DFT results

| Crystal | Symmetry | Case | Theory | Tensile surface stress averaged over directions [N/m] |
|---|---|---|---|---|
| AuHf | P4/nmm | (100) face, AuHf termination above AuHf | r²SCAN | 1.6 |
| hexagonal C40 TiSi2 | - | (10-11) face, half a layer of Si termination above Si | r²SCAN | 1.4 |